DFT results

1. strontium copper oxide (Sr₅Cu₂O₈) (I4/mmm), (1 0 1) face: PET-MAD, on structures that it relaxed and DFT didn't (remark: on (101), next to O and Sr) dissociative adsorption energy of H₂ with fragments on neighboring sites, relaxed and evaluated with a machine-learned potential -0.43 eV
2. copper cobalt oxide (Cu₂CoO₅) (C2/c), (1 0 -1) face: PET-MAD, on structures that it relaxed and DFT didn't (remark: on (10−1), next to O) dissociative adsorption energy of H₂ with fragments on neighboring sites, relaxed and evaluated with a machine-learned potential -3.88 eV
3. Lu2Ni2In (Cmmm), (010) surface: PET-MAD, on structures that it relaxed and DFT didn't (remark: on the Lu side of (010), next to Lu and Ni) dissociative adsorption energy of H₂ with fragments on neighboring sites, relaxed and evaluated with a machine-learned potential -1.96 eV
4. Ni5Be4Zn (P4/mmm), (001) surface: PET-MAD, on structures that it relaxed and DFT didn't (remark: on (001), next to Ni and Zn) dissociative adsorption energy of H₂ with fragments on neighboring sites, relaxed and evaluated with a machine-learned potential -0.26 eV
5. La₆CoPd₂ intermetallic (P-62m), (11-20) face: PET-MAD, on structures that it relaxed and DFT didn't (remark: on the first side of (11−20), next to La and Pd) dissociative adsorption energy of H₂ with fragments on neighboring sites, relaxed and evaluated with a machine-learned potential -0.89 eV
6. barium cobalt oxide (BaCoO₂) (Cmcm), (0 1 0) face: PET-MAD, on structures that it relaxed and DFT didn't (remark: on (010), next to Ba, Co and O) dissociative adsorption energy of H₂ with fragments on neighboring sites, relaxed and evaluated with a machine-learned potential 0.30 eV
7. Mg₄Ag₅In intermetallic (R-3m), (10-110) face: PET-MAD, on structures that it relaxed and DFT didn't (remark: on (1 0 −1 10), next to Ag) dissociative adsorption energy of H₂ with fragments on neighboring sites, relaxed and evaluated with a machine-learned potential -0.19 eV
8. HfCuGe (I4/mmm), (112) surface: PET-MAD, on structures that it relaxed and DFT didn't (remark: on (112), next to Cu, Ge and Hf) dissociative adsorption energy of H₂ with fragments on neighboring sites, relaxed and evaluated with a machine-learned potential -0.37 eV
9. RhCuAl₂ intermetallic (Fm-3m), (1 1 0) face: PET-MAD, on structures that it relaxed and DFT didn't (remark: on (110), next to Cu and Rh) dissociative adsorption energy of H₂ with fragments on neighboring sites, relaxed and evaluated with a machine-learned potential -0.22 eV
10. vanadium manganese phosphide (VMn₃P₄) (Pm), (1 0 1) face: PET-MAD, on structures that it relaxed and DFT didn't (remark: on the second side of (101), next to Mn and P) dissociative adsorption energy of H₂ with fragments on neighboring sites, relaxed and evaluated with a machine-learned potential -0.69 eV